monolayer In2Te3 in the α-In2Se3 structure, polarization flipped uniformly, lattice held fixed, start state fourfold metal lower and sixfold metal upper, s = path length covering all atoms
functional: r²SCAN+rVV10
remark: not checked against measurements
height of the central anion layer above the metals' mean position at s = 0.29 Å: 0.46 Å
height of the central anion layer above the metals' mean position at s = 0.59 Å: 0.43 Å
height of the central anion layer above the metals' mean position at s = 0.88 Å: 0.40 Å
height of the central anion layer above the metals' mean position at s = 1.19 Å: 0.35 Å
height of the central anion layer above the metals' mean position at s = 1.49 Å: 0.29 Å
height of the central anion layer above the metals' mean position at s = 1.8 Å: 0.22 Å